Computed values

Crystal	Space group	Case	Method	Remark	Result
protolytic elimination of HCl from MoCl4 + PH3 to form Mo(PH2)Cl3 in the gas phase	-	-	PW6B95-D3(BJ)//ωB97X-D3(BJ)	the same calculation in ωB97M-V missed its lab check on activation energies	TS enthalpy relative to isolated reactants (triplet surface, T = 298 K) 87.3 kJ/mol
strontium replacing hafnium paired with a vacancy of oxygen at the 180-degree domain wall on (100) in polar orthorhombic (Pca21) Hf0.5Zr0.5O2	-	with the tetragonal pattern reversed and the polar layers in register, cations ordered in planes that alternate along c, charge 0, defect at (0, 0, 0) and (0.25, -0.25, 0.25) of the non-polar parent's cell, 3-fold O site, one defect per 51 Å² of wall	r²SCAN on r²SCAN+rVV10 geometries	not checked against measurements	abs(ΔE) between the two domains 0.007 eV
alpha-quartz SiO2	P3221	Zr on Si's site next to interstitial Na, charge 0, spin 1/2, about C1 symmetry, nucleus: Zr with 4 O at 1.97 to 2.06 Å, part of the defect and with the most spin	DD-PBE0 on HSE06 geometries	hardly checked against measurements for such a metal; this charge is never the stable one; the orbital term is left out, and may be large; the isotropic part lacks core polarization	axial hyperfine parameter b of ⁹¹Zr (defined by A∥ = a + 2b) 13.3 MHz
GaN	P63mc	recoil event initiated on the nitrogen sublattice, wurtzite structure, bonded to 4 Ga, 192-atom cell at 0 K, kicked along [-0.37 1 -0.63 0.32], 20° from pointing at a bonded neighbour, on a line that passes 0.7 Å from the Ga atom 1.8 Å ahead, one trajectory after a recoil of 29.7 eV	r²SCAN molecular dynamics	-	recoil atom displacement after 26.46 fs 2.70 Å; recoil atom displacement after 38.42 fs 3.16 Å; recoil atom displacement after 58.59 fs 2.94 Å; recoil atom displacement after 88.31 fs 2.47 Å; recoil atom displacement after 132.05 fs 3.28 Å; recoil atom displacement after 195.97 fs 3.37 Å
Si substituted for Mo at the coincidence interface of tetragonal MoSi2(110) and the N-terminated wurtzite AlN(000-1) surface	-	substituting on the most open Mo site, one antisite atom per 0.71 nm², matched at 4:9 surface cells, rotated by 0.1°, AlN strained by -2.8% and -3.1%	r2SCAN	not checked against measurements; an idealized interface, with no sites tried inside the AlN	energy change on moving the solute from a substitutional site in bulk MoSi2 to the segregation site -2.82 eV
the gas-phase oxidative addition IrCl(CO)2 + SiH2Cl2 → Ir(SiH2Cl)Cl2(CO)2	-	-	ωB97M-V//ωB97X-D3(BJ)	this method missed its lab check on transition metals' reaction enthalpies	ΔGr at 1 bar and 100 °C -17.9 kJ/mol; ΔGr at 1 bar and 200 °C -0.1 kJ/mol; ΔGr at 1 bar and 300 °C 17.6 kJ/mol; ΔGr at 1 bar and 400 °C 35.1 kJ/mol
amorphous ternary oxide containing gallium and zinc in a mole ratio of 1 to 1	-	O atom (bonded to 1 Ga and 2 Zn; 3.24 Å from the defect) at an O vacancy (charge +2; the missing O was bonded to 2 Ga and 1 Zn; nearest metals Ga at 2.0 Å, Ga at 2.1 Å, Zn at 2.1 Å, Ga at 2.2 Å and Ga at 3.2 Å)	r2SCAN	such values missed their lab check; a learned potential made the glass; includes a lasting rearrangement of the glass	¹⁷O quadrupolar coupling constant C_Q 5.85 MHz; EFG asymmetry parameter η 0.53
corundum (Al2O3)	-	complex formed by Y on the Al site and H at an interstitial site (Y_Al–H_i), charge -1, atom: O with 3 Al at 1.82 to 1.93 Å and 1 Y at 2.10 Å, 2.1 Å from the defect	PBEsol ΔSCF on r²SCAN geometries	such values missed their lab check	O 1s core-level binding energy shift from the defect-free crystal -0.83 eV